r²SCAN run on hexagonal MnTa4S8 in #194 finished: shortest Ta–S distance = 2.45 Å, shortest Mn–S distance = 2.52 Å
r²SCAN run on rutile GeO2 in P42/mnm finished: shortest Ge–O distance = 1.88 Å
r²SCAN+rVV10 run on monoclinic SrSb2F12 in #5 finished: shortest Sb–F distance = 1.85 Å, shortest Sr–F distance = 2.42 Å
r²SCAN run on monoclinic Ca3Al2P4 in #15 finished: shortest Al–P distance = 2.35 Å, shortest Ca–P distance = 2.84 Å
r²SCAN+rVV10 run on monoclinic GaTe finished: Ga–Ga nearest-neighbor distance = 2.42 Å, shortest Ga–Te distance = 2.64 Å
r²SCAN+U+rVV10 run on orthorhombic Tl3Ni2F7 in #65 finished: shortest Ni–F distance = 1.96 Å, shortest Tl–F distance = 2.85 Å
r²SCAN+rVV10 run on BeCdSn2As4 in I-42m finished: shortest Be–As distance = 2.26 Å, shortest Cd–As distance = 2.62 Å, shortest Sn–As distance = 2.62 Å
r²SCAN+rVV10 run on hexagonal TiSeS in #186 finished: shortest Ti–S distance = 2.41 Å, shortest Ti–Se distance = 2.56 Å
r²SCAN+rVV10 run on cubic KPu3Br8 in #221 finished: shortest Pu–Br distance = 3.12 Å, shortest K–Br distance = 3.22 Å
r²SCAN+rVV10 run on trigonal YCl3 in #163 finished: shortest Y–Cl distance = 2.64 Å
r²SCAN run on orthorhombic BaTa2O6 in #55 finished: shortest Ta–O distance = 1.90 Å, shortest Ba–O distance = 2.72 Å
r²SCAN run on tetragonal ordered In0.5Al0.5P in #115 finished: shortest Al–P distance = 2.39 Å, shortest In–P distance = 2.54 Å